First-principles data

r²SCAN gives rhombohedral GeTe (at 1.5 GPa) a calculated bandgap energy of 0.48 eV. Experiment gives GeTe (R3m) at ambient pressure an optical gap of 0.5 eV.

r²SCAN gives CdHg2Zn2S5 (Imm2) (-1.5% biaxial strain in the (010) plane) a calculated bandgap energy of 0.98 eV.